Simulation summary

Crystal, Symmetry, Functional, Result
tetragonal SrPd2P2, I4/mmm, DFT (r2SCAN), second-order elastic constant C11 173 GPa; second-order elastic constant C12 69.3 GPa; second-order elastic constant C13 84.3 GPa; second-order elastic constant C33 195 GPa; second-order elastic constant C44 65.4 GPa; second-order elastic constant C66 39.8 GPa
rhombohedral Sr4IrO6, R-3c, DFT (r2SCAN), second-order elastic constant C11 157 GPa; second-order elastic constant C12 80.5 GPa; second-order elastic constant C13 66.3 GPa; second-order elastic constant C33 225 GPa; second-order elastic constant C44 60.4 GPa; second-order elastic constant C14 5.2 GPa